According to vdW-DF3-opt2, the (001) facet of Ag1 Cu3 in P4/nmm (13.7-Å-thick slab) has a workfunction of 4.68 eV.
According to r²SCAN, Cd1 Te8 Zn7 in P3m1 has a unit-cell edge length a of 4.346 Å and a unit-cell edge length c of 28.73 Å.